Calculations on Sr on Hf's site next to Sr on Hf's site in HfO2 (space group Pca21) (in its lowest form at each charge) with HSE06 hybrid DFT (remark: not checked against measurements) yield a V_rel (q = 0) of 27.5 Å^3. Calculations on the Fe_Ga-H_i complex in α-gallium(III) nitride (global-minimum configuration found for each charge state) with DD-r²SCAN (remark: not checked against measurements) yield a relaxation volume for q = +1, E_F at the VBM of 7.2 Å^3, a relaxation volume at charge +1, Fermi level at the bottom of the conduction band of 13.2 Å^3, a slope of defect formation energy vs. (001) biaxial tensile strain, charge state +1, Fermi level at VBM of -175 meV/% and a first derivative of the defect formation energy with respect to tensile strain, [100] uniaxial stress, q = +1, Fermi level pinned at the top of the valence band of -59 meV/%. With HSE06 hybrid DFT, we obtain for C on N's site next to Zr on Al's site in wurtzite AlN (space group P63mc) (in its lowest form at each charge) (remark: not checked against measurements) a V_rel (q = 0) of 11.6 Å^3, a dE_f/dε for biaxial strain in the (001) plane, tension positive, q = 0 of -327 meV/% and a strain coefficient of the formation energy for uniaxial stress along [100], tension positive, charge state q = 0 of -116 meV/%.